DFT results

When a K_Ba center in BaH2 in Fm-3m (1 in 16) is calculated with GGA-PBEsol, the substitution energy is 2.99 eV.

We ran MACE-MPA-0 (machine-learned potential) on an O_C center in Ta4CN in P-3m1 (1 in 4) and found that its substitution energy is -1.36 eV.

When an In_Cd center in KCdSb in P4/nmm (1 in 8) is calculated with SevenNet-0 (machine-learned potential), the substitution energy is 0.17 eV.

When a B_Si center in MgZnSiO4 in Imma (1 in 8) is calculated with PET-OMat-S (machine-learned potential), the substitution energy is 2.61 eV.

When a Mo_Re center in TaRe in Cmmm (1 in 16) is calculated with r2SCAN meta-GGA (remark: doubtful: it includes the strain energy of another functional's geometry), the substitution energy is 0.01 eV.

When a Si_As center (site 2 of 5) in Ga4Al2As5Sb in P3m1 (1 in 15) is calculated with GGA-PBEsol (remark: doubtful: it includes the strain energy of another functional's geometry), the substitution energy is 1.51 eV.

We ran PET-OMAD-S (machine-learned potential) on a Se_S center (next to 3 Mo) in ZrMoS4 in P-6m2 (1 in 16) (remark: doubtful: it includes the strain energy of another functional's geometry) and found that its substitution energy is 0.20 eV.

We ran GGA-PBEsol on a Si_P center (site 1 of 2) in CaFeP2O7 in P-1 (1 in 8) and found that its substitution energy is -1.34 eV.

When Al substituting for Si in zinc-blende SiGe in F-43m (1 in 16) is calculated with r2SCAN meta-GGA (remark: doubtful: it includes the strain energy of another functional's geometry), the substitution energy is 0.31 eV.

When a Cr_Co center in CoZnO2 in R-3m (1 in 7) is calculated with GGA-PBEsol (remark: not the ground state), the substitution energy is -2.11 eV.

We ran LAK on Cd substituting for Al (site 2 of 5) in WMoAl10 in P312 (1 in 30) (remark: doubtful: it includes the strain energy of another functional's geometry) and found that its substitution energy is 1.92 eV.

We ran PBE+D3(BJ) on a Bi_Se center (site 1 of 4) in WSSe in P3m1 (1 in 12) and found that its substitution energy is 2.43 eV.

When a Hg_Al center (site 1 of 2) in ScInAl2S6 in R3 (1 in 8) is calculated with GGA-PBEsol, the substitution energy is 3.68 eV.

When a Te_As center (site 2 of 2) in Al2PAs in Cm (1 in 12) is calculated with GGA-PBE, the substitution energy is 1.15 eV.

We ran GGA-PBEsol on Al substituting for Si (site 5 of 5) in SnSi5C6 in P3m1 (1 in 15) (remark: doubtful: it includes the strain energy of another functional's geometry) and found that its substitution energy is 0.98 eV.

We ran PBE+D3(BJ) on an Al_Zn center (site 1 of 3) in Cd3Zn3S5Te in P3m1 (1 in 9) (remark: doubtful: it includes the strain energy of another functional's geometry) and found that its substitution energy is 0.56 eV.

When a P_Si center (site 2 of 2) in 4H-SiC (1 in 16) is calculated with PET-MAD-S 1.6 (machine-learned potential), the substitution energy is 0.84 eV.

We ran PET-OMat-S (machine-learned potential) on a Ni_Al center in Co2AlSi2 in P-3m1 (1 in 6) and found that its substitution energy is 0.94 eV.

We ran GGA-PBE on Ag substituting for Cu in fluorite-type Al2Cu in Fm-3m (1 in 8) (remark: doubtful: it includes the strain energy of another functional's geometry) and found that its substitution energy is 0.56 eV.

We ran PET-OMat-S+D3(BJ) (machine-learned potential) on an I_S center (next to 3 Mo) in W3MoS2Se6 in P3m1 (1 in 6) and found that its substitution energy is 1.25 eV.

We ran optB88-vdW on Si substituting for Al in RuCuAl4 in I422 (1 in 16) (remark: doubtful: it includes the strain energy of another functional's geometry) and found that its substitution energy is 0.54 eV.

When a Ga_Zn center in CdZnSSe in R3m (1 in 7) is calculated with PET-OMAD-S+D3(BJ) (machine-learned potential), the substitution energy is 0.73 eV.

We ran PBE+D3(BJ) on a Ge_Ga center (next to 1 Ga and 3 Se) in InGa3Te2Se2 in P3m1 (1 in 12) (remark: doubtful) and found that its substitution energy is 1.26 eV.

When a Cu_Cd center in CdZn2S3 in P3m1 (1 in 4) is calculated with MACE-MPA-0 (machine-learned potential), the substitution energy is 0.86 eV.

When a Pb_Hf center in HfTiBN in R3m (1 in 7) is calculated with GGA-PBE, the substitution energy is 7.14 eV.

When Al substituting for Pb (6-fold site) in Rh3Pb2Se2 in R-3m (1 in 8) is calculated with MACE-MPA-0 (machine-learned potential), the substitution energy is -0.40 eV.

We ran MACE-MPA-0 (machine-learned potential) on P substituting for C (site 3 of 5) in SnSi4C5 in P3m1 (1 in 15) and found that its substitution energy is 1.49 eV.

We ran SevenNet-0+D3(BJ) (machine-learned potential) on In substituting for Si (site 2 of 2) in ScSi2NbO8 in I-4m2 (1 in 6) and found that its substitution energy is 6.89 eV.

We ran PBE+D3 on Zn substituting for Li in LiSr3SbO6 in R-3c (1 in 4) (remark: doubtful: it includes the strain energy of another functional's geometry) and found that its substitution energy is 3.78 eV.

When an As_Si center (site 4 of 4) in ZrTiSi4 in Amm2 (1 in 20) is calculated with r2SCAN meta-GGA, the substitution energy is 0.24 eV.

When Sb substituting for Si in TaSi2 in P3112 (1 in 18) is calculated with r2SCAN meta-GGA (remark: doubtful: it includes the strain energy of another functional's geometry), the substitution energy is 1.87 eV.

We ran PBE+D3 on a Cd_Ga center (next to 1 Ga and 3 Se) in In2Ga2SSe3 in P3m1 (1 in 8) (remark: doubtful: it includes the strain energy of another functional's geometry) and found that its substitution energy is 0.81 eV.